We ran rev-vdW-DF2 on the band of the Si-H stretch of SiH bonded to Ge and two Si (one mode per cell) at the reacting site before the step SiH2Cl2(g) → SiHCl2* + H* (at two bonded surface atoms (bare Ge and bare Ge)) on (110)-oriented silicon with hydrogen surface termination outside the reaction site (simulation cell of 1.3 nm²) and found that its ν̃_harm is 2049 cm-1.
We ran RPBE at r²SCAN's lattice on B on the Si site paired with an interstitial Na atom in quartz (silicon dioxide) (P3₂21, #154) (charge +1, C1 symmetry, local vibrational mode: the 3rd highest of 4, in a phonon gap) (remark: its lab check passed, but had no case like this) and found that its ν_harm is 888 cm-1.